First-principles data

Formula  Space group  Functional  Result
ThCr2Si2-type Co$_2$ScSi$_2$  -  PBEsol  electronic DOS in a window of about ±0.2 eV centered on the Fermi energy 0.511 states/eV per atom; shear modulus (VRH average) 97.36 GPa; VRH-averaged elastic modulus E 245.6 GPa; C$_{11}$ 272.4 GPa; C$_{12}$ 125.5 GPa; C$_{13}$ 111.2 GPa
orthorhombic W$_2$TaTi  Cmm2, #35  PET-OMat-S (machine-learned potential)  B$_0$ 202 GPa